DFT results

Zr<sub>3</sub>Mg<sub>2</sub>CaN<sub>6</sub> (space group Fddd, orthorhombic); the Wannier-Mott model (on r²SCAN's masses and permittivity) (remark: by the Wannier-Mott model); calculated binding energy of the exciton associated with the optical gap: 0.03 eV